Simulation summary

Crystal; Symmetry; System; Functional; Remark; Result; expt.
B8 AlAs; -; -; r²SCAN; -; most intense Raman peak 167 cm-1; -
orthorhombic WMgSr2N4; #59; -; r²SCAN; "has imaginary modes; without LO-TO splitting"; ω_max(Γ) 958 cm-1; -
double perovskite MnNiDy2O6; -; at 300 K; r2SCAN+U; -; "median mean free path of heat-carrying phonons 72 nm; median heat-carrier speed 3.0 km/s; τ_median of heat-conducting phonons 19 ps"; -
monoclinic PdMgLa2O6; #14; -; r²SCAN; without LO-TO splitting; ω_max(Γ) 654 cm-1; -
orthorhombic Sb5O10P; #19; -; r²SCAN; -; "strongest IR peak position 957 cm-1; absolute infrared intensity of the most intense band 1128 km/mol; IR intensity summed over all modes 15869 km/mol; highest infrared-active longitudinal optical mode frequency 1068 cm-1"; -
AlSb; P42/mnm; at 300 K; r2SCAN+rVV10; -; "lattice thermal conductivity κL 17 W m-1 K-1; isotopically pure lattice thermal conductivity 17 W m-1 K-1; lattice contribution to the thermal conductivity with 100 nm grains 8.2 W m-1 K-1; lattice contribution to the thermal diffusivity 14 mm²/s; constant-volume volumetric heat capacity ρc_v 1.23 MJ/(m³ K); heat-capacity-weighted anharmonic phonon linewidth as a percentage of frequency 0.51"; AlSb (F-43m): thermal conductivity 0.6 W/(cm K) (298 K, lattice part)
monoclinic WO5Te; #9; -; r²SCAN; -; highest infrared-active longitudinal optical mode frequency 997 cm-1; -
rhombohedral CuGeO3; #148; -; r²SCAN; -; "mean force-constant self-term for Cu 247 N/m; mean force-constant self-term for Ge 578 N/m; mean force-constant self-term for O 281 N/m"; -